Calculated properties

With PET-OMat-S (machine-learned potential), we obtain for tetragonal Cr2Mn3Al (space group No. 123) (P = 2.5 GPa) an average volume per atom of 11.3 A^3/atom.
Calculations on tetragonal FePd6Mn (space group No. 123) with PET-OMat-S (machine-learned potential) yield a ΔHf of -0.19 eV/atom.
With DFT-PBEsol, we obtain for tetragonal Co2Pt2Ni3Al7 (space group No. 123) (+1% equibiaxial strain in (001)) a N(E) within ~0.4 eV of EF of 0.472 states/eV per atom, an E_strain of 1.085 meV/atom and an average of the two in-plane principal stresses (tension taken as positive) of 0.976 GPa.
Calculations on tetragonal BaIrGa6 (space group No. 123) with optB88-vdW (remark: doubtful: it includes the strain energy of another functional's geometry) yield a ΔHf of -0.44 eV/atom.
With DFT-HSE06, we obtain for tetragonal LiNaAl2Se4 (space group No. 121) (same cell size and shape as LiAgAl2Se4) (remark: doubtful) a harmonic mean of the directional hole effective masses of 1.235 m₀.
With HSE06+D3(BJ), we obtain for triclinic C18H16N2O4 (space group No. 2) (P = 1.5 GPa) (remark: doubtful) a CBM effective mass of 2.63 m₀.
With DFT-PBEsol, we obtain for hexagonal Al3Y3AgCuIn (space group No. 174) a N(E) within ~0.2 eV of EF of 0.423 states/eV per atom.
Calculations on B20 chromium monosilicide (-1.5% equibiaxial strain in (110)) with DFT-r2SCAN yield an average of the two in-plane principal stresses (tension taken as positive) of -7.110 GPa.
With SevenNet-l3i5 (machine-learned potential), we obtain for Cd3HgTe4 (space group R3m) an average volume per atom of 36.5 A^3/atom.
Calculations on Ni9AuSn2 (space group P-3m1) with AM05 yield a N(E) within ~0.4 eV of EF of 1.288 states/eV per atom.
Calculations on AgCu (space group R-3m) (-0.75% uniaxial strain along [0001]) with SCAN+rVV10 yield a N(E) within ~0.2 eV of EF of 0.271 states/eV per atom, a mean Fermi speed of 12.79 10⁵ m/s, an E_strain of 0.683 meV/atom and a σ_uniaxial (tensile > 0) of -1.227 GPa.
Calculations on cubic Ti3Te (space group No. 223) (-1% [001] uniaxial strain) with PET-MAD-S 1.6 (machine-learned potential) yield an E_strain of 1.010 meV/atom and a σ_uniaxial (tensile > 0) of -1.901 GPa.
Calculations on hexagonal AgCeCu2 (space group No. 194) with PBEsol+SOC yield a total magnetic moment per atom of 0.11 Bohr magnetons per atom.
Calculations on D019 Fe3Ga (space group No. 194) with AM05 yield a total magnetic moment per atom of 1.62 Bohr magnetons per atom.
With rev-vdW-DF2, we obtain for NbSnTe4 (space group C2/m) a ΔHf of -0.25 eV/atom.
Calculations on orthorhombic Mg3Be2Se2Te3 (space group No. 44) with DFT-PBEsol yield a ΔHf of -0.69 eV/atom.
With DFT-HSE06, we obtain for Ba2CaTe3 (space group P-3m1) a CBM effective mass of 0.36 m₀.
Calculations on orthorhombic Ag4Co (space group No. 72) with DFT-PBEsol yield an average volume per atom of 15.8 A^3/atom.
With DFT-PBEsol, we obtain for cubic BeTiIrAl (space group No. 216) (remark: without LO-TO splitting) a highest-frequency Γ mode without LO–TO splitting of 404 cm^-1.
Calculations on tetragonal CdY2Cu2 (space group No. 127) with DFT-r2SCAN yield a ΔHf of -0.33 eV/atom.
Calculations on monoclinic Ge2ZnO2Cl2 (space group No. 12) with r2SCAN+rVV10 yield a harmonic mean of the directional hole effective masses of 1.734 m₀.
Calculations on PbSnS2 (space group Amm2) with r2SCAN+SOC (remark: doubtful) yield a harmonic mean of the directional hole effective masses of 0.212 m₀.
With rVV10, we obtain for PbZnTe2 (space group R3m) (-1% biaxial strain in the (0001) plane) a CBM effective mass of 0.33 m₀.
Calculations on trigonal SrCd2As2 (space group No. 164) with DFT-r2SCAN (remark: without LO-TO splitting) yield a highest-frequency Γ mode without LO–TO splitting of 166 cm^-1.
With DFT-PBEsol, we obtain for rhombohedral Ti2V3Rh (space group No. 166) (same cell size and shape as Hf2V3Rh) a N(E) within ~0.2 eV of EF of 0.710 states/eV per atom, a modulus of rigidity (Hill average) of 58.41 GPa, an aggregate Young's modulus Y (VRH) of 152.4 GPa, a second-order elastic constant C11 of 194.2 GPa, a second-order elastic constant C12 of 83.65 GPa and a second-order elastic constant C13 of 100.5 GPa.
With PET-OMat-S (machine-learned potential), we obtain for BaCo3Ni2 (space group P6/mmm) a ΔHf of 0.30 eV/atom.
Calculations on triclinic C8H26Al2N4 (space group No. 2) (P = 6 GPa) with GW (G0W0@r2SCAN) yield a calculated electronic band gap of 6.19 eV.
Calculations on CsCl-type cadmium(II) oxide with DFT (LDA) yield a N(E) within ~0.2 eV of EF of 0.249 states/eV per atom and a mean Fermi speed of 1.645 10⁵ m/s.
Calculations on orthorhombic Ga2Al3N5 (space group No. 44) ([001], [100] shear strain component = +6.75%) with DFT-r2SCAN yield a harmonic mean of the directional hole effective masses of 0.628 m₀, an E_strain of 27.70 meV/atom and a shear stress of 12.13 GPa.
Calculations on ZnIn2S2TeSe (space group P1) with rMS-RPBEl yield a strong-absorption onset (α = 10 μm⁻¹) of 2.463 eV, a 589 nm reflectivity of 25.93 %, a refractive index n (λ = 589 nm) of 3.061, an extinction coefficient k at 589 nm of 0.196, a refractive index n (λ = 193 nm) of 1.911 and an extinction coefficient k at 193 nm of 1.940.
With HSE06+D3, we obtain for trigonal In7GaTe3Se5 (space group No. 156) (+3% equibiaxial strain in (0001)) a calculated direct gap Eg,dir of 0.310 eV, an E_strain of 12.70 meV/atom and an average of the two in-plane principal stresses (tension taken as positive) of 2.121 GPa.
Calculations on orthorhombic Cs2Ca2H2Cl3F (space group No. 63) with DFT-HSE06 yield a ΔHf of -1.94 eV/atom.